When W_{Ti} (site 1 of 4) in Ti8CN4 (P-4m2, tetragonal) (on 1 of 16 sublattice sites) is calculated with HSE06 hybrid DFT, the D(E) averaged from about 0.4 eV below to about 0.4 eV above EF is 0.371 states/eV per atom.